Computed values

| compound | space group | functional | result |
|---|---|---|---|
| Na4P3 | No. 63 | r2SCAN meta-GGA | rms displacement along one axis at 0 K (Na) 0.075 Å; rms displacement along one axis at 0 K (P) 0.058 Å |
| CaMg2P2 | P-3m1 | r2SCAN meta-GGA | rms displacement along one axis at 0 K (Ca) 0.052 Å; rms displacement along one axis at 0 K (Mg) 0.056 Å; rms displacement along one axis at 0 K (P) 0.050 Å |